{"formula": "a-SiO2 with 4.1 OH/nm²", "case": "reaction O-H* + O-MoOCl3* → (O)2MoOCl2* + HCl (later ligand exchange; following O-H* + MoOCl4 → O-MoOCl3* + HCl; the grafted Mo is bonded to one O and one OH of the surface), surface supercell of 1.45 nm²", "xc": "r2SCAN+rVV10", "remark": "not checked against measurements; one patch of a glass that a learned potential made", "reaction energy to the separated products [eV]": 0.70, "E_rxn, adsorbed final state, no desorption [eV]": 0.41, "E_des of the gaseous product [eV]": 0.29}